Computed values

Pd6NiBi [P4/mmm], +1% uniaxial strain along [001] by LDA -> net magnetic moment 0.12 μB/atom
BaMgAg2As2O8 [P-3, no. 147] by r²SCAN -> lattice constant a 5.471 Å, lattice constant c 7.318 Å, density 5.734 g/cm³, mean distance to the nearest neighbour 1.903 Å
Rh2O3(II)-type In2O3, strained +3.6% in shear between [001] and [010] by r²SCAN -> mean distance to the nearest neighbour 2.138 Å, shortest distance from O to its first shell of neighbours 2.124 Å, longest distance from O to its first shell of neighbours 2.312 Å
In3BN2Sb2 [Pm] by r²SCAN+D4+SOC -> density of states within about 0.2 eV of the Fermi level 0.158 states/eV per atom
Pb3SnSeTe2S [C2] by r²SCAN50 (remark: doubtful: the cells may differ in a second way, such as a distortion that only some of them made, so their differences needn't come from the stated change) -> calculated band gap 2.36 eV
Ca3TaO6 [C2/m, no. 12] by r²SCAN -> calculated band gap 0.00 eV
TlGeTe3 [P-31m, no. 162] by LDA -> density of states within about 0.2 eV of the Fermi level 0.449 states/eV per atom
Ga3B5N6As2 [Pmm2, no. 25], at the lattice parameters of Al3B5N6As2 by rev-vdW-DF2 -> mean distance to the nearest neighbour 1.616 Å, mean distance from the Ga site to its first shell of neighbours 1.785 Å